{"compound": "EtOH adsorbed on bare β-Si3N4(0001)", "system": "not dissociated, surface concentration 0.67E14 cm-2", "method": "CCSD(T)-corrected RPA+rSE//r2SCAN+rVV10", "remark": "not checked against measurements; the surface is metastable, as it has a lower form; at best metastable, as a reacted form is lower in r2SCAN+rVV10", "adsorption energy (negative if bound) [eV]": -0.40}
{"compound": "amorphous Al2O3 with 7.2 OH per nm², carrying the product of O-H* + Ru(tmm)(CO)3 → O-Ru(CO)3(tmm·H)*", "system": "reaction Ru(CO)3(tmm·H)* + H2 → RuH(CO)3* + tmm·H2, 1.11 nm² cell", "method": "optB88-vdW//r2SCAN+rVV10", "remark": "not checked against measurements; one patch of a glass that a learned potential made; the precursor's own reaction is doubtful; the slab has a lower form", "activation barrier (from the adsorbed state) [eV]": 1.48, "transition-state energy (relative to the separated reactants) [eV]": 1.32, "reaction energy (from the separated reactants to the adsorbed products) [eV]": -0.43, "reaction energy (from the separated reactants to the separated products) [eV]": 1.18, "reaction energy (from the separated reactants to the separated products, with the surface annealed) [eV]": -0.44, "desorption energy of the gaseous product [eV]": 1.60}
{"compound": "gas-phase reaction SiH3(OH) → SiH2(OH) + H", "method": "a collision-limit estimate on CCSD(T)//PBE0-D3(BJ)", "remark": "not checked against measurements", "log10 of an upper bound on the high-pressure rate constant in s⁻¹ (200 °C)": -25.9, "log10 of an upper bound on the high-pressure rate constant in s⁻¹ (300 °C)": -18.4, "log10 of an upper bound on the high-pressure rate constant in s⁻¹ (400 °C)": -13.2}
{"compound": "Al-site P at the [1-10] symmetric tilt Σ3 (112) grain boundary in CsCl-type IrAl", "system": "substitutional at an Al site 1.3 Å from the GB plane, one solute per 0.88 nm²", "method": "r²SCAN", "remark": "not checked against measurements", "segregation energy from a substitutional site in bulk IrAl (negative if bound) [eV]": -1.18}